First-principles data

V₃B₂ (P4/mbm) by DFT (PBE) → mass density 5.86 g/cm3, energy relative to the most stable decomposition products -46 meV/atom, cohesive energy of the solid 6.46 eV per atom, DOS(E_F) 0.34 per eV per atom; vs experiment: density = 5.83 g/cm³ (X-ray)
Pd3Pb2S2 (I213) by r2SCAN meta-GGA → mass density 8.96 g/cm3, energy relative to the most stable decomposition products 10 meV/atom, cohesive energy of the solid 3.89 eV per atom, DOS(E_F) 0.32 per eV per atom; vs experiment: Pd3Pb2S2 (laflammeite, monoclinic): density = 9.41 g/cm³ (natural mineral, calculated from X-ray cell)
Sc₂Be₂P (R3̄m) by r2SCAN meta-GGA → mass density 3.02 g/cm3, cohesive energy of the solid 4.51 eV per atom, DOS(E_F) 0.414 per eV per atom
NaMgFeF₆ (Pmma) by r²SCAN+U → mass density 3.21 g/cm3, energy relative to the most stable decomposition products 27 meV/atom
NaMn2SbSe (I41md) by r2SCAN meta-GGA → mass density 4.42 g/cm3, energy relative to the most stable decomposition products 21 meV/atom, cohesive energy of the solid 3.20 eV per atom
Ca6AuN3Br2 (P-3m1) by r2SCAN meta-GGA → mass density 4.36 g/cm3, energy relative to the most stable decomposition products 7 meV/atom, cohesive energy of the solid 4.14 eV per atom
NaBiTc₂O₆ (R3) by r2SCAN meta-GGA → mass density 7.25 g/cm3, energy relative to the most stable decomposition products 16 meV/atom, cohesive energy of the solid 4.90 eV per atom
MnTaN (P4/nmm) by r2SCAN meta-GGA → mass density 11.96 g/cm3, cohesive energy of the solid 6.10 eV per atom, DOS(E_F) 0.452 per eV per atom
Ca₂ZrTeO₆ (P2₁) by r2SCAN meta-GGA → mass density 4.76 g/cm3, energy relative to the most stable decomposition products 129 meV/atom, cohesive energy of the solid 5.66 eV per atom
lithium hexahydroxyplatinate (Li₂Pt(OH)₆) (R3) by r²SCAN+rVV10 → mass density 4.67 g/cm3, cohesive energy of the solid 3.95 eV per atom
Na7Fe6O13 (R-3) by r²SCAN+U → mass density 4.02 g/cm3, energy relative to the most stable decomposition products 107 meV/atom
Ni₈Zn₅Sn₃ (Pm3̄m) by r2SCAN meta-GGA → mass density 9.22 g/cm3, energy relative to the most stable decomposition products 65 meV/atom, cohesive energy of the solid 3.57 eV per atom, DOS(E_F) 0.48 per eV per atom